Computed values

formula & method & remark & σ over void-adjacent sites of E(2 OH) − E(molecule) [eV] \\
\hline
one incorporated water molecule, molecular or as an OH pair, in amorphous Ga-Zn-O with atomic ratio Ga:Zn = 5:1 & HSE06 (relaxed in HSE06) & a learned potential made the glass; not checked against measurements, and a related check on crystals missed & 0.25 \\